Simulation summary

With DD-RSH-CAM, we obtain for Ru in an interstitial position (Ruᵢ) in zinc blende SZn in F4̄3m, cubic a dNN(Ru–S) at q = +2 of 2.56 Å, a dNN(Ru–S) at q = +1 of 2.55 Å and a dNN(Ru–Zn) at q = 0 of 2.49 Å.